Simulation summary

MnPF in P-1 was studied in r2SCAN meta-GGA, where its largest on-site spin moment (sphere-integrated) equals 3.84 Bohr magnetons.